DFT results

A surface Mo atom (bonded to 2 O and 10 Mo, and to O of the adsorbate; 1.0 Å below the adsorbate-free surface's top heavy atom) beside reacted Hf(OtBu)4 (split into C12H27HfO3 (on O) and C4H9O (on Mo)) on O(2×1)/Mo(110) with threefold-hollow adsorption at θ_O = 0.5 (coverage 0.55 per nm²) was studied in PBEsol ΔSCF on r2SCAN+rVV10 geometries (remark: its lab check passed, but had no case like this; other products may be lower), where its EB(Mo 3d5/2) (EF = 0, calibrated to one experimental line) equals 228.41 eV and its Mo 3d5/2 chemical shift referenced to the substrate's own Mo 3d5/2 line equals 0.52 eV.